DFT (r2SCAN) predicts that ScHf₅Zr₂ (space group No. 42) has a L* of 81, an a* coordinate in CIELAB color space of -4, a CIE b* of 1 and a chroma C* of 4.

DFT (r2SCAN) gives ScZrFeNi (space group No. 216) a L* of 76, an a* coordinate in CIELAB color space of -1, a CIE b* of 7 and a chroma C* of 7.

DFT (r2SCAN) gives YPd₈ (space group No. 139) a L* of 80, an a* coordinate in CIELAB color space of 1, a CIE b* of 9 and a chroma C* of 9.

DFT (r2SCAN) gives CaRuSn2 (space group Cmcm) a L* of 72, an a* coordinate in CIELAB color space of 2, a CIE b* of 0.00 and a chroma C* of 2.

DFT (r2SCAN) predicts that ThCr₂B₆ (space group No. 71) has a L* of 78, an a* coordinate in CIELAB color space of 0.00, a CIE b* of 5 and a chroma C* of 5.

DFT (r2SCAN) predicts that Ti3AuCN (space group P-3m1) has a L* of 78, an a* coordinate in CIELAB color space of 0.00, a CIE b* of 2 and a chroma C* of 2.

DFT (r2SCAN) predicts that antiperovskite Sc3InN (space group Pm-3m) has a L* of 74, an a* coordinate in CIELAB color space of 4, a CIE b* of -6 and a chroma C* of 7.

DFT (r2SCAN) predicts that Ba2Ag3ZnAl4 (space group P-4m2) has a L* of 85, an a* coordinate in CIELAB color space of -4, a CIE b* of 14 and a chroma C* of 15.